- KLa₂MnS₅ (potassium lanthanum manganese sulfide) (I4/mcm, No. 140): DFT-r2SCAN D_calc 3.99 g/cc, E_compound − E_competing phases 74 meV atom⁻¹, energy of cohesion 4.84 eV per atom, Fermi-level density of states 0.46 per eV per atom
- TiV₂O₇ (titanium vanadium oxide) (P2₁/m, No. 11): r²SCAN+rVV10 D_calc 3.95 g/cc, E_compound − E_competing phases 41 meV atom⁻¹, energy of cohesion 6.20 eV per atom
- LaPt2Si (Cmcm): DFT-r2SCAN D_calc 11.57 g/cc, E_compound − E_competing phases -30 meV atom⁻¹, energy of cohesion 6.22 eV per atom, Fermi-level density of states 0.57 per eV per atom
- RuPb2H6 (Fm-3m): DFT-r2SCAN D_calc 8.20 g/cc, energy of cohesion 2.79 eV per atom
- Fe2P-type MnFeP: DFT-PBE D_calc 6.82 g/cc, E_compound − E_competing phases 8 meV atom⁻¹, energy of cohesion 4.65 eV per atom, Fermi-level density of states 0.63 per eV per atom
- CsAcF₄ (cesium actinium fluoride) (R-3m, No. 166): vdW-DF3-opt2 D_calc 5.54 g/cc, E_compound − E_competing phases 23 meV atom⁻¹
- Rb₂NaGaAs₂ (rubidium sodium gallium arsenide) (Pmma, No. 51): rev-vdW-DF2 D_calc 3.56 g/cc, E_compound − E_competing phases 109 meV atom⁻¹, Fermi-level density of states 0.16 per eV per atom
- Sr4HgSn2 (R-3m): DFT-PBE D_calc 4.98 g/cc, E_compound − E_competing phases 13 meV atom⁻¹, energy of cohesion 2.49 eV per atom
- W₆Co₆As (tungsten cobalt arsenide) (R-3m, No. 166): DFT-r2SCAN D_calc 15.39 g/cc, E_compound − E_competing phases 75 meV atom⁻¹, energy of cohesion 6.04 eV per atom, Fermi-level density of states 0.46 per eV per atom
- double perovskite NaLa₂TaO₆: DFT-r2SCAN D_calc 6.91 g/cc, E_compound − E_competing phases -6 meV atom⁻¹, energy of cohesion 6.75 eV per atom
- LiNiPO₄·3H₂O (P3, No. 143): r²SCAN+U+rVV10 D_calc 2.83 g/cc
- Ca₉Si₃Sb₂ (Pnma, No. 62): DFT-r2SCAN D_calc 2.67 g/cc, E_compound − E_competing phases 74 meV atom⁻¹, energy of cohesion 3.43 eV per atom
- TlMoBr₂Cl₄ (C2, No. 5): r²SCAN+U+rVV10 D_calc 4.49 g/cc, E_compound − E_competing phases 12 meV atom⁻¹
- Zn₂P₂Se₆ (zinc phosphorus triselenide) (R-3, No. 148): r²SCAN+rVV10 D_calc 4.86 g/cc, E_compound − E_competing phases -14 meV atom⁻¹, energy of cohesion 3.05 eV per atom
- Sr₂CoSbO₆ (P-1, No. 2): r²SCAN+rVV10 D_calc 6.12 g/cc, E_compound − E_competing phases 19 meV atom⁻¹, energy of cohesion 5.18 eV per atom
- Zr₂SnS₆ (zirconium tin sulfide) (P-31m, No. 162): r²SCAN+rVV10 D_calc 3.93 g/cc, E_compound − E_competing phases 62 meV atom⁻¹, energy of cohesion 5.07 eV per atom
- ordered W₀.₅Mo₀.₅NiIr (Pmma, No. 51): DFT-r2SCAN D_calc 16.09 g/cc, energy of cohesion 6.35 eV per atom, Fermi-level density of states 0.76 per eV per atom
- intermetallic Y₆Co₆Ni₁₆Zn (Fm-3m, No. 225): DFT-r2SCAN D_calc 7.68 g/cc, E_compound − E_competing phases 38 meV atom⁻¹, energy of cohesion 4.70 eV per atom, Fermi-level density of states 0.47 per eV per atom
- AgCNO (Cmcm, No. 63): optB86b-vdW D_calc 4.10 g/cc, E_compound − E_competing phases 880 meV atom⁻¹; vs experiment: density 4.107 g/cm³ (orthorhombic, single crystal, X-ray density, X-ray diffraction)
- Cu3Mo2Cl9 (Cm): DFT-r2SCAN D_calc 3.78 g/cc, E_compound − E_competing phases 40 meV atom⁻¹, energy of cohesion 3.39 eV per atom
- ordered LiC₆I₀.₅Cl₀.₅ (P3, No. 143): DFT-r2SCAN D_calc 2.39 g/cc, E_compound − E_competing phases 22 meV atom⁻¹, energy of cohesion 6.48 eV per atom
- OsVF₆ (osmium vanadium fluoride) (R-3, No. 148): r²SCAN+U D_calc 5.70 g/cc, Fermi-level density of states 0.07 per eV per atom
- Tl₆GeO₄(AsO₄) (P3, No. 143): DFT-r2SCAN D_calc 7.52 g/cc, E_compound − E_competing phases 54 meV atom⁻¹, energy of cohesion 3.76 eV per atom, Fermi-level density of states 0.30 per eV per atom
- Sc2AlSi2 (P4/mbm): DFT-r2SCAN D_calc 3.32 g/cc, E_compound − E_competing phases -25 meV atom⁻¹, energy of cohesion 4.94 eV per atom, Fermi-level density of states 0.31 per eV per atom